crystal & system & functional & remark & (+1/0) charge transition level above the a-InGaZn4O7 VBM [eV] \\
\hline
defect complex V_O + 2 H near the heterointerface of an amorphous HfO2 film on amorphous InGaZn4O7 & 0.6 Å deep in a-InGaZn4O7, measured from interface 1 & r2SCAN & one site in one model; a metastable level in HSE06; the glass itself may hold the carrier; the same calculation in HSE06 missed its lab check & 0.88 \\